Calculated properties

Compound  Space group  Functional  Remark  Net magnetic moment [μB per atom]
NpFe2Si2  I4/mmm  optB86b-vdW+SOC  -  0.42
IrCo$_{4}$Ag  P3m1  optB86b-vdW  -  1.13
YbCo2O4  P2/m  DFT (r2SCAN)  4f moments left out  0.00
Mo3Co3Ru2  Pmm2  DFT (r2SCAN)  -  0.73